Calculated properties

HSE06-D3(BJ)//r2SCAN+rVV10 run on Si(111):H (1 H per top Si), etch step (*Si)3SiH + NF2(g) → (*Si)3Si• + NHF2(g) (NF2• taking H), 1.15 nm² cell (remark: its k-points omit Γ, so the gap may be too wide) finished: calculated band gap of the thin slab before the reaction step, including surface states = 1.85 eV, vacuum-aligned HOMO level of the starting slab = -5.27 eV, vacuum-referenced lowest unoccupied eigenvalue of the slab prior to the step = -3.42 eV, calculated thin-slab band gap including surface states at the transition state = 1.26 eV, calculated E_g (thin slab with surface states, after the step, any gaseous product desorbed) = 1.50 eV, highest occupied energy level of the slab relative to vacuum after the reaction step and removal of any gaseous product = -5.30 eV
PBEsol run on migration of the complex of substitutional Ge and a vacancy on Ru sites along the Σ3 (112) symmetric tilt grain boundary about [11̄0] in CsCl-structured RuAl (remark: not checked against measurements; the defect's lowest form includes an antisite, and might come apart; a path might leave an antisite behind) finished: energy barrier to migration along [11̄0] = 2.24 eV, energy barrier to migration along [111̄] = 2.94 eV, migration barrier along the easiest direction, referenced to bulk = -0.28 eV, migration barrier in the easiest direction minus the bulk's, plus the segregation energy = -1.36 eV
r2SCAN run on V_N–H complex near the pseudomorphic Al₀.₂₅Ga₀.₇₅N/GaN(0001) interface, 1.0 Å into the Al0.25Ga0.75N from interface 1, the Ga face, (0001), of GaN against Al0.25Ga0.75N (remark: one site in one model; not checked against measurements) finished: binding energy (positive if bound) relative to interstitial H 5.0 Å into the Al0.25Ga0.75N (Fermi level at the CBM of GaN) = 1.80 eV
RPBE//rev-vdW-DF2 run on reaction Co(Me-amd)2* → Co(CH3NC(CH3)NCH2)(Me-amd)* + H* on Co/Si-terminated CoSi(100) precovered with 5.1 CH3 per nm², 1.56 nm² cell, Me-amd: N,N'-dimethylacetamidinate finished: transition-state level on the energy profile, with the gas-phase reactant as zero = 1.78 eV
HSE06 run on interstitial O near the SiO₂/4H-SiC interfaces on both polar faces, 3.9 Å into the amorphous SiO2 from interface 2, the C face, (000-1), of 4H-SiC against SiO2, bonded to 2 Si at charge 0, bonded to 2 Si at charge -2 (remark: one site in one model; its rebonding leaves an atom further out short of a bond; the defect moves or rebonds away from this site; its depth differs with its charge) finished: M_tot (spin) for charge state -2 = 0.00 Bohr magnetons, d_min of the O atom (bond to Si, q = -2) = 1.613 Å, Q(O) from IAO analysis, charge state -2 = -0.93 e
one-shot HSE06 on r2SCAN+rVV10 orbitals and geometries run on unsupported 6-cation-layer slab model of the (111) surface of cubic fluorite CeO₂ (Fm-3m), 1×2 cell, bare, doped with 1 Hf for Ce per 102 Å² cell, dopants in the second cation layer (remark: not checked against measurements) finished: solution energy (taking up monoclinic HfO2 and giving off fluorite CeO2) = 0.761 eV per Hf
HSE06 run on c-boron arsenide, complex formed by a silicon substitutional on boron and a silicon substitutional on boron, in its lowest form at each charge (remark: the pair may not be bound; not checked against measurements) finished: trace of the relaxation volume tensor for q = +2, E_F at the VBM = 28.2 Å^3, relaxation volume at charge +2, Fermi level at the bottom of the conduction band = 26.1 Å^3, minimum dE_f/dε over defect orientations for biaxial tensile strain in the (001) plane, q = +2, E_F at the VBM = -395 meV/%, max. slope of formation energy vs. (001) biaxial tensile strain across orientational variants of the defect, q = +2, E_F = VBM = -382 meV/%, rate of change of the formation energy with uniaxial-stress tensile strain along [110], q = +2, Fermi energy at the valence band edge, lowest value over orientations = -196 meV/%, max ∂E_form/∂ε for [110] uniaxial stress, tension positive, maximum taken over orientations, charge state q = +2, ε_F = VBM = -179 meV/%
r2SCAN+rVV10 run on bare Ru(0001) surface, C atom (bonded to H, O and 2 C; C-O 1.42 Å, C-C 1.52 Å) of intact adsorbed Hf(OiPr)4, coverage 0.63 per nm² finished: C-H bond distance = 1.10 Å, vertical position with respect to the top non-H surface atom prior to adsorption = 4.3 Å
HSE06 ΔSCF on r2SCAN+rVV10 geometries run on bare β-Si3N4(10-10), Al atom (in CH3Al; bonded to C, and to 3 N of the surface) of reacted AlMe3 (split into CH3Al (on N) and 2 × CH3 (on Si)), coverage 0.76 per nm² (remark: its lab check passed, but had no case like this; its calibration, in a metal, may not carry over; other products may be lower) finished: Al 2p3/2 BE (vs. E_vac of the adsorbate-free surface, one-point calibration to experiment) = 79.57 eV
HSE06//r2SCAN+rVV10 run on rearranged F-containing amorphous Al₂O₃ after adsorption of 7.2 HF/nm², 1.11 nm² cell (remark: a rebuilt layer, which a real surface needn't reach; one patch of a glass that a learned potential made) finished: vacuum level shift relative to the unmodified surface, referenced to the electrostatic potential deep in the slab = -0.73 eV
r2SCAN run on added Ir atom in a-La₂O₃, charge -1, mean over cells' lowest sites (remark: this method missed its lab check; a learned potential made the glass; charge or spin leaves the guest in some cells; an electronic state is unsure) finished: separation of the iridium atom from its closest neighbor = 2.05 Å
r2SCAN+rVV10 run on Co/Ir(111) (single Co adatom, 0.25 ML C) (remark: the added element's arrangement is assumed) finished: nearest-neighbor C distance at the lowest-energy site = 1.82 Å, h_ad at the global-minimum site (zero at the clean surface's outermost atom) = 0.96 Å, Bader charge in the most favourable adsorption site = 0.72 e, absolute value of the Hirshfeld-projected spin moment on the adatom, most stable site = 1.60 Bohr magnetons
DD-PBE0 on r2SCAN geometries run on amorphous SiO₂ with one OH group to six Si, containing one interstitial Co atom, charge 0, mean over cells (remark: not checked against measurements; the glass is a bond-switching model; a saddle is unconfirmed; a lower path may be missing) finished: migration energy barrier to a distance of 10 Å, referenced to the lowest site = 2.38 eV
HSE06 on r2SCAN geometries run on amorphous In-Ga-Zn oxide (In:Ga:Zn = 2:1:2), O atom (bonded to 2 In and 1 Zn; to 2 In, 1 Ga and 1 Zn without the defect; 3.25 Å from the defect) at an O vacancy holding two H (charge +2; as one H on metal and a hydroxyl; the missing O was bonded to 3 In and 1 Zn; nearest metals Zn at 1.9 Å, In at 2.1 Å, In at 2.2 Å, Ga at 3.7 Å and In at 3.8 Å) (remark: such values missed their lab check; a learned potential made the glass; the sign means little, as η is near 1) finished: C_Q (e²qQ/h) of ¹⁷O = -3.88 MHz
rev-vdW-DF2 run on dissociation of adsorbed Si₃H₈ into adsorbed SiH₃SiH₂ and SiH₃ on Si-terminated Mo₃Si(110) with 14.8 preadsorbed F atoms per nm², 1.35 nm² cell (remark: this method missed its lab check on clean surfaces' barriers; the surface itself rearranges; the layer rearranges into a higher form than its reference, and a lower one may exist; the layer rearranges into a lower form than its reference; the layer has a lower arrangement that the search missed; counts from the reactant's rearranged layer; the top may be too high, as its layer is in a higher form than the reactant's; may include a further rebuilding of the surface; the barrier may be too low, as DFT didn't follow the whole path; an earlier saddle may be higher) finished: reverse activation barrier from the separately adsorbed products = 3.04 eV
r2SCAN+rVV10 run on V- and N-doped o-ZrO₂ (Pca2₁), V on 6.25% of cation sites and N on 3.12% of anion sites, stress-free, one quasi-random Zr30V2O62N2 cell, single domain, axis 1 the long one and 3 along the polarization as counted from fluorite (remark: not checked against measurements; functionals disagree widely) finished: piezoelectric coefficient d33 = -2.2 pm/V, thin-film piezoelectric coefficient d33,f along c, substrate-clamped = -4.85 pm/V